Computed values

Within RPBE-D3//r2SCAN+rVV10, Ta(NtBu)(NEt2)3 adsorbed on Si(111), with one Cl on each top Si atom (coverage 0.65 per nm², intact) (remark: not checked against measurements; the gap nearly closes, so it's sensitive to the cell and method) is found to have an adsorption energy E_ads (negative = exothermic) of -0.73 eV. Within r2SCAN+rVV10//rev-vdW-DF2, adsorbed Ni(CO)₄ on NiSi(111) (mixed Ni/Si termination, Cl precoverage 5.2 nm⁻²) (1.16 nm² cell) (remark: the same calculation in rev-vdW-DF2 missed its lab check on clean surfaces; an adsorbed state may be short-lived) is found to have an E_ads (negative if bound) of -0.43 eV. Rh(C₂H₄)₂(acac)* on Rh(211) with 7.3 pre-adsorbed CO* per nm² (1.78 nm² cell, acac: acetylacetonate) was studied in optB88-vdW//rev-vdW-DF2 (remark: the same calculation in rev-vdW-DF2 missed its lab check on clean surfaces), where its E_ads (negative if bound) equals -1.84 eV. Within rev-vdW-DF2, Hf(NEtMe)4 adsorbed on bare Pd(111) (coverage 0.61 per nm², intact) (remark: the same calculation in r2SCAN+rVV10 missed its lab check) is found to have an adsorption energy E_ads (negative = exothermic) of -3.00 eV.